First-principles data

crystal & space group & system & method & calculated band gap [eV] & measured \\
\hline
Bi2CN2O2 & P-3m1 & on the lattice of Y2CN2O2 & DFT-HSE06 & 2.66 & - \\
bismuth selenobromide & No. 186 & - & QSGW & 2.45 & BiSeBr (Pnma): optical gap 1.54 eV (light polarised E perpendicular to c) \\